1. MoHOCl3(a) → MoOCl3(a) + H(a) on the Mo(110) facet: optB88-vdW//rev-vdW-DF2 (remark: the same calculation in rev-vdW-DF2 missed its lab check; only an estimate, as no saddle converged) activation barrier relative to the adsorbed reactant 0.39 eV
2. the reaction cyclo[C(O)CCHCH2CCHCHCH2]* → cyclo[C(O)CCHCHCCHCHCH2]* + H* on Rh(211): RPBE//rev-vdW-DF2 activation barrier relative to the adsorbed reactant 0.82 eV
3. the reaction SiI3N(CH3)2* → N(CH3)2* + SiI3* on Si-terminated tetragonal MoSi2(112): r²SCAN+rVV10//rev-vdW-DF2 (remark: the same calculation in rev-vdW-DF2 missed its lab check; only an estimate, as no saddle converged; further bonds break past the saddle) activation barrier relative to the adsorbed reactant 0.83 eV, transition-state energy relative to the gas-phase reactant -0.38 eV
4. scission of surface-bound CH2CCC into surface-bound CH2C and C2 on Ru(10-15): RPBE//rev-vdW-DF2 activation barrier relative to the adsorbed reactant 1.21 eV
5. splitting of Al(CH2CHCH2)(CH3)* into Al(CH2CHCH2)* + CH3* on the mixed aluminum/cobalt-terminated CoAl(110) surface: RPBE//rev-vdW-DF2 activation barrier relative to the adsorbed reactant 1.13 eV
6. the reaction Cu(C2H5)* → Cu* + C2H5* on Cu(111): RPBE//rev-vdW-DF2 activation barrier relative to the adsorbed reactant 0.77 eV
7. SiClI3(a) → SiClI2(a) + I(a) on the Si-terminated (110) face of Mo3Si: rev-vdW-DF2 (remark: this method missed its lab check; the barrier may be too low, as DFT didn't follow the whole path) activation barrier relative to the adsorbed reactant 0.18 eV, transition-state energy relative to the gas-phase reactant -2.26 eV
8. CHNH2(a) → CNH2(a) + H(a) on the Si-terminated (111) face of NiSi2: optB88-vdW//rev-vdW-DF2 (remark: the same calculation in rev-vdW-DF2 missed its lab check) activation barrier relative to the adsorbed reactant 1.50 eV
9. splitting of surface-bound NH3 into surface-bound NH2 and one hydrogen adatom on iridium (111) precovered with methylcyclopentadienyl at an areal density of 1.9 nm⁻², periodic surface cell of 1.61 square nanometres: rev-vdW-DF2 (remark: this method missed its lab check on clean surfaces' barriers) activation barrier relative to the adsorbed reactant 1.01 eV, transition-state energy relative to the separately adsorbed products 0.83 eV
10. reaction CH* → C* + H* on Al/Sc-terminated Al3Sc(111) precovered with 13.8 Al per nm², periodic surface cell of 1.16 square nanometres: r²SCAN+rVV10//rev-vdW-DF2 (remark: the same calculation in rev-vdW-DF2 missed its lab check on clean surfaces' barriers) activation barrier relative to the adsorbed reactant 1.63 eV, transition-state energy relative to the separately adsorbed products 0.85 eV, ETS(covered) − ETS(clean), both relative to the gas phase -0.62 eV
11. HfSi(210) surface reaction CH2NH* → CHNH* + H* (Si-terminated slab, cell edges b < c < a): rev-vdW-DF2 (remark: this method missed its lab check) activation barrier relative to the adsorbed reactant 0.67 eV, transition-state energy relative to the gas-phase reactant -1.21 eV
12. splitting of SiF3N(CH3)2* into N(CH3)2* + SiF3* on the mixed nickel/silicon-terminated NiSi(111) surface: optB88-vdW//rev-vdW-DF2 (remark: the same calculation in rev-vdW-DF2 missed its lab check) activation barrier relative to the adsorbed reactant 0.19 eV, transition-state energy relative to the gas-phase reactant -0.53 eV
13. the reaction SiC* → C* + Si* on Al-terminated θ-CuAl2(001): rev-vdW-DF2 (remark: this method missed its lab check; the saddle has no imaginary mode on a rigid slab) activation barrier relative to the adsorbed reactant 0.54 eV
14. dissociation of adsorbed SiH into adsorbed H and adsorbed Si on the Si-terminated CoSi2(111) surface: RPBE//rev-vdW-DF2 activation barrier relative to the adsorbed reactant 0.96 eV
15. the reaction SiH2CH3* → CH3* + SiH2* on Si-terminated IrSi(011) (axes b < a < c): RPBE//rev-vdW-DF2 activation barrier relative to the adsorbed reactant 0.93 eV
16. dissociation of MoO(NH3)Cl2* into MoOCl2* and NH3* on Mo/N-terminated β-Mo2N(001): optB88-vdW//rev-vdW-DF2 (remark: the same calculation in rev-vdW-DF2 missed its lab check) activation barrier relative to the adsorbed reactant 0.59 eV
17. dissociation of adsorbed SiH3OH into adsorbed SiH3 and adsorbed OH on the Ru/Si-terminated (110) surface of CsCl-type RuSi: RPBE//rev-vdW-DF2 (remark: it probably has a faster way to split) activation barrier relative to the adsorbed reactant 1.06 eV, transition-state energy relative to the gas-phase reactant 0.00 eV
18. reaction Si2H6* → 2 SiH3* on Si-terminated C54-TiSi2(111) precovered with 8.8 Si per nm², periodic surface cell of 1.36 square nanometres: rev-vdW-DF2 (remark: this method missed its lab check on clean surfaces' barriers) activation barrier relative to the adsorbed reactant 0.90 eV, transition-state energy relative to the separately adsorbed products 1.77 eV, transition-state energy relative to the gas-phase reactant 0.54 eV
19. dissociation of adsorbed SiF into adsorbed F and adsorbed Si on the Si-terminated Mo5Si3(110) surface: optB88-vdW//rev-vdW-DF2 (remark: the same calculation in rev-vdW-DF2 missed its lab check; the saddle has no imaginary mode on a rigid slab) activation barrier relative to the adsorbed reactant 1.07 eV
20. step c-[C(CH3)CH2CH2CH2CH2](ad) → c-[C(CH3)CH2CH2CH2CH](ad) + H(ad) on the Si-terminated (011) facet of PtSi (b < a < c): r²SCAN+rVV10//rev-vdW-DF2 (remark: the same calculation in rev-vdW-DF2 missed its lab check) activation barrier relative to the adsorbed reactant 1.24 eV
21. SiHI2(a) → SiI2(a) + H(a) on the Si-terminated (10-12) face of NbSi2: RPBE//rev-vdW-DF2 activation barrier relative to the adsorbed reactant 0.22 eV
22. the reaction Rh(C2H5)F* → Rh(C2H5)* + F* on Al/Rh-terminated RhAl(110): r²SCAN+rVV10//rev-vdW-DF2 (remark: the same calculation in rev-vdW-DF2 missed its lab check) activation barrier relative to the adsorbed reactant 0.09 eV
23. reaction HiPr-amd* → iPr-amd* + H* on Co/Si-terminated CoSi(100), HiPr-amd: N,N'-diisopropylacetamidine, iPr-amd: N,N'-diisopropylacetamidinate: optB88-vdW//rev-vdW-DF2 (remark: the same calculation in rev-vdW-DF2 missed its lab check) activation barrier relative to the adsorbed reactant 0.63 eV, transition-state energy relative to the gas-phase reactant -1.36 eV
24. elementary step *HI → *H + *I on the Si-terminated tetragonal WSi2(112) surface: optB88-vdW//rev-vdW-DF2 (remark: the same calculation in rev-vdW-DF2 missed its lab check) activation barrier relative to the adsorbed reactant 0.04 eV, transition-state energy relative to the gas-phase reactant -0.33 eV
25. Ni(NO)(ads) → Ni(ads) + NO(ads) on Ni(111): RPBE//rev-vdW-DF2 (remark: a ligand is bound by another atom than usual) activation barrier relative to the adsorbed reactant 0.09 eV
26. Al(C2H5)2Cl(a) → Al(C2H5)2(a) + Cl(a) on the Al-terminated (100) face of RuAl: rev-vdW-DF2 (remark: this method missed its lab check; the saddle has no imaginary mode on a rigid slab; the top lies below the separated reactants or products) activation barrier relative to the adsorbed reactant 0.53 eV, transition-state energy relative to the gas-phase reactant -1.42 eV
27. the reaction SiICH2CHCH2* → CH2CHCH2* + SiI* on Ni-terminated δ-Ni2Si(100) (axes b < a < c): rev-vdW-DF2 (remark: this method missed its lab check; the saddle has no imaginary mode on a rigid slab; an earlier saddle may be higher) activation barrier relative to the adsorbed reactant 0.70 eV
28. the reaction Ti(CH3)(NH)Cl3* → Ti(CH3)Cl3* + NH* on N/Ti-terminated TiN(100): RPBE//rev-vdW-DF2 (remark: the barrier may be too low, as DFT didn't follow the whole path) activation barrier relative to the adsorbed reactant 2.05 eV
29. the reaction NH3* → NH2* + H* on Al-terminated γ-TiAl(110): r²SCAN+rVV10//rev-vdW-DF2 (remark: the same calculation in rev-vdW-DF2 missed its lab check; the slab's lower magnetic state isn't used) activation barrier relative to the adsorbed reactant 1.01 eV, transition-state energy relative to the gas-phase reactant 0.02 eV
30. CH3C(N)N(a) → CH3CN(a) + N(a) on the Co(0001) facet: rev-vdW-DF2 (remark: this method missed its lab check; the program warned about an electronic state) activation barrier relative to the adsorbed reactant 0.81 eV
31. CH3CH(CH3)OH(a) → CH3CH(CH3)O(a) + H(a) on the Al-terminated (110) face of Al3Ti: optB88-vdW//rev-vdW-DF2 (remark: the same calculation in rev-vdW-DF2 missed its lab check) activation barrier relative to the adsorbed reactant 0.59 eV, transition-state energy relative to the gas-phase reactant -0.30 eV
32. elementary step AlFI* → AlF* + I* at the Al/Ir-terminated (110) surface of IrAl: rev-vdW-DF2 (remark: this method missed its lab check; DFT didn't follow the whole path) activation barrier relative to the adsorbed reactant 0.15 eV